{"compound": "clean (111) surface of copper", "system": "reaction MeSO3H → O3SMe* + H* (by O-H scission; MeSO3H = methanesulfonic acid), in-plane cell area 0.88 nm², pressure of the gas 10 Pa", "method": "transition-state theory on r2SCAN+rVV10", "remark": "this method missed its lab check on sticking probabilities; assumes that the H is carried off", "log10 of the net rate per site in s⁻¹ at 150 °C, ignoring competing reactions": 4.4, "log10 of the net rate per site in s⁻¹ at 250 °C, ignoring competing reactions": 4.2, "log10 of the net rate per site in s⁻¹ at 350 °C, ignoring competing reactions": 3.9, "log10 of the net rate per site in s⁻¹ at 450 °C, ignoring competing reactions": 3.5}